We ran DFT-r2SCAN on Al₂CO (No. 122) and found that its avg. Bader charge (Al) is 2.42 e, its avg. Bader charge (C) is -3.03 e and its avg. Bader charge (O) is -1.81 e.